First-principles data

Task: estimate the transition-state theory on r²SCAN+rVV10 result for the reaction Ge-H* + AlMe3 → Ge-Me* + AlHMe2 (ligand's swap with surface hydrogen) on H-terminated Ge(100)-(2×1) with one H per dimer atom (cell cross-section 1.28 nm² parallel to the surface) (remark: not checked against measurements).
Answer: log10 of the rate constant of crossing the barrier in s⁻¹ (from the adsorbed state, 300 °C) 3.0 and log10 of the rate constant of crossing the barrier in s⁻¹ (from the adsorbed state, 400 °C) 4.3

Q: What does rev-vdW-DF2 give for the reaction TiCpCl3* → Ti(cyclo[CCHCHCHCH])Cl3* + H* on Al-terminated γ-TiAl(110) precovered with 17.5 Al per nm² (1.37 nm² cell) (remark: this method missed its lab check on clean surfaces' barriers; the barrier may be too low, as DFT didn't follow the whole path; the saddle is mainly another motion than the bond's breaking; it binds differently on the clean surface)?
A: The energy of the transition state less that on the clean surface, both relative to the gas is -0.13 eV.

Task: estimate the ωB97M-V//ωB97X-D3(BJ) result for the addition channel of the gas-phase MoOCl4 + HF reaction leading to Mo(OH)Cl4F.
Answer: Eckart tunneling factor at the highest transition state (100 °C) 1.9, Eckart tunneling factor at the highest transition state (200 °C) 1.5, Eckart tunneling factor at the highest transition state (300 °C) 1.3 and Eckart tunneling factor at the highest transition state (400 °C) 1.2

Q: What does DFT (LDA) give for an antiparallel bilayer of GaSe-type AlSe in AbbA AccA stacking (sites lettered from the bottom, anions in capitals) (remark: not checked against measurements)?
A: The energy relative to AbbA BaaB stacking is 49.36 meV per unit cell and the interlayer spacing between the facing atomic planes is 3.826 Å.

Task: estimate the HSE06 on r²SCAN geometries result for an O atom (bonded to 2 In and 2 Ga; 3.44 Å from the defect) at an O vacancy with one H 2.6 Å away (charge -1; as H on metal; the missing O was bonded to 2 In and 1 Ga; the metals nearest to the vacant site are In at 1.4 Å, In at 1.9 Å, Ga at 2.2 Å, In at 3.4 Å and In at 3.4 Å) in amorphous In-Ga-O with In:Ga = 2:1 (remark: such values missed their lab check; a learned potential made the glass; metals trap two of the electrons, and in HSE06 such forms are almost never as stable as charge +1).
Answer: quadrupole coupling C_Q of ¹⁷O 1.57 MHz

Q: What does r²SCAN + a Boltzmann size-effect model give for CaAu2 in Imma (monocrystalline with (001) top facet, current flow in the plane of that facet and normal to [100], zero surface specularity) (remark: not checked against measurements; its bulk resistivity comes from a calculation that missed its lab check)?
A: The thin-film resistivity at 295 K (5 nm thick) is 34.2 μΩ cm, the thin-film resistivity at 295 K (10 nm thick) is 26.3 μΩ cm and the thin-film resistivity at 295 K (20 nm thick) is 21.9 μΩ cm.

Q: What does r²SCAN+rVV10 give for the band of the O-H stretch of OH bonded to Mg and Si (one mode per cell) at the reacting site after the step Mg-O-H* + HfCl4 → Mg-O-HfCl3* + HCl (earlier: MgCp2 binds at O-H and loses Cp as CpH, then H2O replaces the grafted group's Cp with OH, releasing CpH) on α-cristobalite SiO2(101) with a single-silanol density of 4.9 nm⁻² (cell covering 1.6 square nanometres) (remark: not checked against measurements; the product may have lower forms)?
A: The infrared intensity (per cell, field normal to the surface) is 3.0 km/mol.

Task: estimate the DFT-PBEsol result for the band of the S-H stretch of weakly hydrogen-bonded SH2 bonded to Zn (the 4th highest in wavenumber of 4 such; one mode per cell) on zinc-blende ZnS(110) slab bearing two intact H2S, one SH and one H for every three surface Zn atoms (cell covering 1.2 square nanometres) (remark: not checked against measurements; rough, from few k-points).
Answer: infrared intensity (per cell, summed over both in-plane directions) 4100 km/mol

Q: What does r²SCAN+rVV10//rev-vdW-DF2 give for adsorbed TiI4 on the Al-terminated (110) surface of Al3Ti at a preadsorbed Al coverage of 17.1 atoms nm⁻² (1.4 nm² of surface per periodic cell) (remark: the same calculation in rev-vdW-DF2 missed its lab check on clean surfaces; an adsorbed state may be short-lived; it may split as it lands)?
A: The adsorption energy (negative if bound) is -1.88 eV.

Task: estimate the HSE06-D3//r²SCAN+rVV10 result for iPrOH adsorbed on hydroxylated wurtzite ZnO(0001), with 5.6 bridging OH per nm² (coverage 0.92 per nm², reacted: split into C3H7O (on Zn) and H (on O), 1 O-H bond opened) (remark: not checked against measurements; the slab has an unscreened polarization field; other products may be lower).
Answer: reactive adsorption energy from the gas (negative if exothermic) -1.50 eV

Task: estimate the RPBE on r²SCAN geometries result for Nb migration by the vacancy mechanism in Ta2AlC in P63/mmc (on Al's site, paired with a vacancy of Al) (remark: not checked against measurements; activation energies built on it missed their lab check).
Answer: migration barrier (within the (001) plane) 1.21 eV and top of the highest hop in which the guest moves (above the lowest guest-vacancy pair) 1.21 eV

Q: What does r²SCAN+rVV10 give for the TiO2-terminated (001) face of tetragonal SrTiO3, bare to begin with, after each of 5.0 O per nm² is replaced by 2 Br (simulation cell with a 1.21 nm² cross-section parallel to the surface) (remark: a rebuilt layer, which a real surface needn't reach)?
A: The highest occupied level of the slab's upper half (relative to vacuum) is -6.70 eV and the lowest unoccupied level of the slab's upper half (relative to vacuum) is -4.91 eV.